DFT results

monoclinic hafnium(IV) oxide (P21/c, no. 14), V(O)-V(Hf) complex, charge -3, spin 1/2, on the O site with 3 Hf at a mean 2.08 Å, about C1 symmetry, nucleus: Hf with 7 O at 2.05 to 2.25 Å, 3.37 Å from the atom with the most spin | DD-PBE0 on HSE06 geometries (remark: hardly checked against measurements for such a metal; the orbital term is left out, and may be large; the isotropic part lacks core polarization) | isotropic component of the ¹⁷⁷Hf hyperfine tensor: 23.5 MHz | dipolar ¹⁷⁷Hf hyperfine coupling constant T (A∥ = a_iso + 2T): -0.52 MHz